DFT results

formula & space group & functional & theoretical band-gap energy [eV] & measured \\
\hline
FeIn2GaSe4 & P1 & HSE06 & 0.91 & - \\
CdI2-type PbI$_{2}$ & - & r2SCAN & 2.76 & band gap = 2.4 eV \\
Sr$_{5}$Hg$_{7}$Ti$_{12}$O$_{36}$ & Immm, No. 71 & HSE06 & 3.07 & - \\
CsAu$_{2}$F$_{7}$ & Aea2, No. 41 & HSE06 & 4.14 & - \\
CaRe$_{2}$O$_{8}$ & P4/nnc, No. 126 & HSE06 & 5.56 & - \\
Cu2PtBr6 & P-31m & HSE06 & 0.73 & - \\
VCO$_{4}$ & Cmm2, No. 35 & r²SCAN+D4 & 1.59 & - \\
W2O3Cl6 & Cmm2 & HSE06 & 2.87 & - \\
Y$_{2}$PCl$_{2}$ & R$\bar{3}$m, No. 166 & r²SCAN+rVV10 & 0.00 & - \\
SrBr$_{2}$·H$_{2}$O & Pnma, No. 62 & r²SCAN+rVV10 & 5.06 & - \\
ZrPdAs & Pnma & r2SCAN & 0.00 & - \\
SiO2 & I-42d & HSE06 & 7.71 & SiO2 (amorphous, fused silica): band gap = 9.0 eV (298 K) \\